r2SCAN+rVV10 predicts that a bilayer with InOBr on top of ZrNBr has a binding energy Eb of 11.1 meV Å⁻², a vertical distance between the layers of 3.43 Å and an interfacial dipole of 0.00314 eV.

r2SCAN+rVV10 gives a bilayer with MgBr₂ on top of PtO₂ a binding energy Eb of 12.9 meV Å⁻², a vertical distance between the layers of 3.07 Å and an interfacial dipole of -0.0990 eV.

r2SCAN+rVV10 gives a bilayer with WTe₂ on top of phosphorene a binding energy Eb of 18.8 meV Å⁻², a vertical distance between the layers of 3.67 Å and an interfacial dipole of -0.151 eV.

r2SCAN+rVV10 gives a bilayer with PtTeS on top of WSeS a binding energy Eb of 16.4 meV Å⁻², a vertical distance between the layers of 3.32 Å and an interfacial dipole of 0.133 eV.

r2SCAN+rVV10 gives a bilayer with Mo₀.₂₅W₀.₇₅Se₂ on top of InSe a binding energy Eb of 14.3 meV Å⁻², a vertical distance between the layers of 3.52 Å and an interfacial dipole of -0.0356 eV.

r2SCAN+rVV10 gives a bilayer with MoSi₂N₄ on top of PbI₂ a binding energy Eb of 13.1 meV Å⁻², a vertical distance between the layers of 3.52 Å and an interfacial dipole of -0.0519 eV.

r2SCAN+rVV10 predicts that a bilayer with BiOCl on top of BiOI has a binding energy Eb of 11.3 meV Å⁻², a vertical distance between the layers of 3.50 Å and an interfacial dipole of 0.0203 eV.

r2SCAN+rVV10 gives a bilayer with ZrSeS on top of PtSe₂ a binding energy Eb of 14.3 meV Å⁻², a vertical distance between the layers of 3.34 Å and an interfacial dipole of 0.0702 eV.